C3MnRe4 [No. 187] by r2SCAN -> cell volume per atom 10.8 Å^3/atom
Cu2NiSiTe4 [No. 121] by HSE06 -> cell volume per atom 25.9 Å^3/atom
HfMg2O6Ti [No. 146] by r2SCAN+U -> cell volume per atom 10.8 Å^3/atom
In16PtSb15 [No. 119] by r2SCAN -> cell volume per atom 34.7 Å^3/atom
HfReN3 [Cmcm] by r2SCAN -> cell volume per atom 10.4 Å^3/atom
Sc6Ge2CSe3 [C2/m] by r2SCAN -> cell volume per atom 19.5 Å^3/atom
Tm2BeO4 [Pnma] by r2SCAN -> cell volume per atom 12.4 Å^3/atom
Hg2K2Na2S8TlV [No. 16] by r2SCAN+rVV10 -> cell volume per atom 25.9 Å^3/atom
TiNi5Pb2 [I4/mmm] by r2SCAN -> cell volume per atom 16.5 Å^3/atom
Ta2WAu [P4/nmm] by r2SCAN -> cell volume per atom 17.2 Å^3/atom
CsGe2La5Te4 [No. 11] by r2SCAN -> cell volume per atom 36.3 Å^3/atom
Sr7ZnSn8O24 [P4mm], no spin by r2SCANh -> cell volume per atom 13.2 Å^3/atom
CoO12Rb2Te2W [No. 12] by r2SCAN+U -> cell volume per atom 13.9 Å^3/atom
B12V5 [No. 12] by r2SCAN -> cell volume per atom 7.7 Å^3/atom
Nb2S [P4/nmm] by r2SCAN+D4 -> cell volume per atom 17.3 Å^3/atom
CHg2V2 [No. 164] by r2SCAN -> cell volume per atom 14.9 Å^3/atom